DFT results

PBE predicts that ordered In0.5Ga1.5NAs (Pm) has a mean atomic volume of 18.5 Å3/atom.
PBEsol predicts that antiperovskite Co3AlC (remark: doubtful: the average over energy may be far from the value at the Fermi level itself, and can even change the other way) has a density of states N(E) averaged over approximately E_F ± 0.2 eV of 0.523 states/eV per atom.